Calculated properties

TaLuB4 [Immm, No. 71] by DFT (r2SCAN) => unscreened plasma energy of free electrons 4.47 eV, least unscreened plasma energy over polarisations 4.40 eV, lowest plasmon 21.65 eV, plasmonic quality −ε1/ε2 at 633 nm 0.04, sunlight absorbed by an opaque piece 44 %, daylight through a 10 nm film 25 %